DFT results

Formula & Symmetry & Functional & E$_g$^dir (QSGW) [eV] \\
\hline
Tl$_4$SiO$_4$ (thallium orthosilicate) & I4$_1$/a & QSGW & 4.80 \\